{"formula": "Ag2 As3 Se6", "sg": "C2/m, no. 12", "xc": "r²SCAN", "ħω_p [eV]": 3.11, "root-mean-square Fermi velocity [×10⁵ m/s]": 4.86, "ρ0λ product [×10⁻¹⁶ Ω m²]": 25.6, "minimum plasma frequency [eV]": 2.38, "maximum plasma energy ħω_p [eV]": 3.59, "ρλ along the most favorable axis [×10⁻¹⁶ Ω m²]": 19.8}
{"formula": "Cl6 Np1 Rb1 Sr1", "sg": "P-31c, no. 163", "xc": "r2SCAN+U", "number of 4p electrons per rubidium atom in filled states": 6.0, "band center ε_4p − E_VBM of occupied Rb states [eV]": -10.29, "number of 6d electrons per neptunium atom in filled states": 1.6, "number of 5f electrons per neptunium atom in filled states": 4.2, "band center ε_5f − E_VBM of occupied Np states [eV]": -0.21, "number of 3p electrons per chlorine atom in filled states": 5.6}
{"formula": "Sr2PdO3", "sg": "Immm", "xc": "r²SCAN", "elastic stiffness C11 [GPa]": 149, "elastic stiffness C12 [GPa]": 44.0, "elastic stiffness C13 [GPa]": 56.1, "elastic stiffness C22 [GPa]": 305, "elastic stiffness C23 [GPa]": 59.5, "elastic stiffness C33 [GPa]": 262}
{"formula": "Cu1 Ni1", "sg": "P-3m1, no. 164", "xc": "r²SCAN", "mean atomic volume [Å^3/atom]": 11.0}
{"formula": "MnFeAl2", "sg": "I4/mmm", "xc": "r²SCAN", "EFG tensor eigenvalue Vzz for Mn [×10²¹ V/m²]": 5.26, "ηQ(Mn)": 0.00, "abs(CQ) for Mn [MHz]": 42.0, "position of the highest-frequency peak in the manganese NQR spectrum [MHz]": 12.6, "EFG tensor eigenvalue Vzz for Fe [×10²¹ V/m²]": 2.18, "ηQ(Fe)": 0.00}
{"formula": "LiTlTcBr6", "sg": "P-31c", "xc": "r2SCAN+rVV10 shifted to the HSE06 gap", "static refractive index n(0)": 2.23, "electronic part of the relative permittivity (εel)": 4.98, "refractive index at a wavelength of 589 nm": 2.62, "optical birefringence (λ → ∞)": 0.045, "birefringence value (Δn) at λ = 589 nm": 0.137, "direct absorption onset at α = 1 μm⁻¹ [eV]": 2.21}
{"formula": "AuTa2S6", "sg": "C2/m", "xc": "r2SCAN+rVV10", "E_form [eV/atom]": -0.84}
{"formula": "Mn1 O6 Sb1 Sn1", "sg": "C2/c, no. 15", "xc": "r2SCAN+U", "average atomic basin volume of manganese from Bader analysis [Å3]": 8.6, "average atomic basin volume of tin from Bader analysis [Å3]": 9.9, "average atomic basin volume of antimony from Bader analysis [Å3]": 8.9, "average atomic basin volume of oxygen from Bader analysis [Å3]": 12.6}